Computed values

underdense amorphous InGaZnO4 of density 5.24 g/cm³, O atom (neighbours Zn at 1.92 Å (which has 3 O), Zn at 1.94 Å (4 O), In at 2.08 Å (5 O); 2.77 Å from the defect) at interstitial H (charge -1; as H on metal; nearest metals Zn at 1.8 Å, In at 1.9 Å, In at 2.8 Å, Ga at 2.8 Å and In at 3.1 Å) by LAK ΔSCF on r²SCAN geometries (remark: not checked against measurements; a learned potential made the glass; usually not the lowest form at this charge; without the cell's charged background, about 0.2 eV higher per unit of positive charge) → E_B(O 1s) − ⟨E_B(O 1s, defect-free film)⟩ -0.76 eV
In-Ga-Zn oxide (amorphous, 2:2:1 metal atomic ratio), hydroxyl's O at interstitial H (charge +1) by LAK ΔSCF on r²SCAN geometries (remark: a learned potential made the glass; without the cell's charged background, about 0.2 eV higher per unit of positive charge; some sites include a lasting rearrangement of the glass) → average O 1s BE shift for the 4 sites with 2 In and 1 Zn nearest neighbors (vs. the O mean in the defect-free film) 1.23 eV, mean O 1s binding energy of the 3 sites bound to 3 In minus that of all O atoms in the defect-free film 1.46 eV, average O 1s BE shift for the 5 sites with 1 In and 1 Ga nearest neighbors (vs. the O mean in the defect-free film) 1.30 eV, average O 1s chemical shift for oxygen bonded to 1 In, 1 Ga and 1 Zn (4 sites, relative to the mean oxygen binding energy in the defect-free film) 1.97 eV, average O 1s BE shift for the 3 sites with 1 In and 1 Zn nearest neighbors (vs. the O mean in the defect-free film) 1.23 eV
SiO2 layer on the (001) surface of silicon, O atom (bonded to 2 Si at 1.62 Å with an angle of 132°; 3.8 Å from the defect's centre; 3.0 Å into the amorphous SiO2 from the interface) at a Si dangling bond (backed by three Si, a model of the Pb1 centre) with added Cl (charge 0; at the interface) in a stack by PBEsol ΔSCF on HSE06 geometries (remark: atoms' shifts narrowly missed their lab check; one small model of the interface) → core-level shift (CLS) of O 1s from its mean binding energy inside the pristine (defect-free) amorphous SiO2 -0.34 eV, O 1s ΔBE (initial-state part, ref. mean BE inside a-SiO2 without the defect) -0.10 eV, final-state contribution to the O 1s core-level shift relative to the mean line inside defect-free amorphous SiO2 -0.24 eV
amorphous Ga-Zn-O with Ga:Zn = 5:1, O atom (neighbours Ga at 1.82 Å (which has 5 O), Zn at 1.89 Å (4 O), Zn at 1.99 Å (3 O); 2.48 Å from the defect) at an O vacancy (charge 0; the missing O was bonded to 2 Ga and 2 Zn; nearest metals Zn at 1.6 Å, Ga at 1.6 Å, Zn at 2.2 Å, Ga at 2.3 Å and Ga at 3.2 Å) by LAK ΔSCF on r²SCAN geometries (remark: not checked against measurements; a learned potential made the glass) → E_B(O 1s) − ⟨E_B(O 1s, defect-free film)⟩ -1.39 eV
wurtzite GaN (P63mc), O on N's site next to interstitial H, charge 0, atom: O with 4 Ga at 1.92 to 2.13 Å, part of the defect by PBEsol ΔSCF on r²SCAN geometries (remark: such values missed their lab check) → ΔE_B(O 1s) relative to O_N (q = +1) -1.06 eV
α-cristobalite SiO2(101) with 4.9 single silanols per nm², O atom (in CHCl2HfO2; bonded to C and Hf; one of 2 alike) of the adsorbed product of the step O-HfCl3* + HCOOH → O-HfCl2(O2CH)* + HCl (earlier: HfCl4 binds at O-H and loses Cl as HCl), coverage 0.61 per nm² by HSE06 ΔSCF on r²SCAN+rVV10 geometries (remark: not checked against measurements; the product may have lower forms) → O 1s binding energy shift relative to O bonded to C in gas-phase HCOOH -0.33 eV
monoclinic hafnium(IV) oxide, silicon-for-hafnium substitution neighboring a nitrogen interstitial, charge -1, on the O site with 4 Hf at 2.14 to 2.25 Å, atom: O with 1 N at 1.45 Å and 2 Hf at 2.06 to 2.09 Å, 1.5 Å from the defect by HSE06 ΔSCF on r²SCAN geometries (remark: such values missed their lab check) → O 1s binding energy shift with respect to the corresponding site in the pristine bulk 0.56 eV, O 1s binding energy minus its site-averaged value in the defect-free lattice 0.82 eV
W(110)/amorphous Al2O3/W(110) with an excess of 6.2 O atoms nm⁻², O atom (bonded to 3 Al at 1.75 to 1.83 Å; 3.3 Å into the amorphous Al2O3 from the electrode's outer plane) in a stack by PBEsol ΔSCF on r²SCAN geometries (remark: atoms' shifts narrowly missed their lab check; one small model of the interface; the stack has a lower, rebuilt form; the shift's zero is unsure by a few tenths of an eV) → ΔE_B(O 1s) relative to the a-Al2O3 average taken 3–5.5 Å from the metal electrode -0.02 eV, initial-state O 1s core-level BE shift (zero at the mean line 3–5.5 Å from the metal in amorphous Al2O3) 0.20 eV, ΔBE(O 1s) from final-state screening (vs. a-Al2O3 average at 3–5.5 Å from the metal) -0.22 eV
amorphous Ga-Zn-O with Ga:Zn = 1:1, O atom (neighbours Ga at 1.85 Å (which has 4 O), Ga at 1.94 Å (5 O), Ga at 2.01 Å (5 O)), defect-free, quenched sample 2 by LAK ΔSCF on r²SCAN geometries (remark: not checked against measurements; a learned potential made the glass) → E_B(O 1s) − ⟨E_B(O 1s, defect-free film)⟩ -0.01 eV
clean Ir(111), O atom (bonded to H and O) of intact adsorbed H2O2, coverage 0.98 per nm² by PBEsol ΔSCF on r²SCAN+rVV10 geometries (remark: not checked against measurements; at best metastable, as a reacted form is lower) → O 1s core-level shift (CLS) referenced to gas-phase H2O2 (O bonded to H and O) after addition of the adsorbate-free substrate's work function -3.70 eV
In-Ga-Zn oxide (amorphous, 3:1:1 metal atomic ratio), O atom (neighbours In at 2.18 Å (which has 5 O), In at 2.22 Å (5 O), In at 2.36 Å (6 O), In at 2.39 Å (5 O); 2.61 Å from the defect) at an O vacancy holding one H (charge +1; as H on metal; the missing O was bonded to 3 In and 1 Ga; nearest metals Ga at 2.0 Å, In at 2.3 Å, In at 2.4 Å, In at 2.5 Å and In at 2.9 Å) by LAK ΔSCF on r²SCAN geometries (remark: not checked against measurements; a learned potential made the glass; without the cell's charged background, about 0.2 eV higher per unit of positive charge) → E_B(O 1s) − ⟨E_B(O 1s, defect-free film)⟩ -0.26 eV
HfO2/SiO2 (IL)/Si(001), O atom (bonded to 2 Si at 1.64 to 1.66 Å with an angle of 140°; 5.8 Å from the defect's centre; 1.0 Å into the amorphous SiO2 from the Si/SiO2 interface at the channel's upper face) at interstitial H (charge +1; 0.9 Å into the Si from the Si/SiO2 interface at the channel's upper face) in a stack by HSE06 ΔSCF (remark: atoms' shifts narrowly missed their lab check; one small model of the interface) → O 1s core-level shift relative to the same atom in the defect-free structure 0.24 eV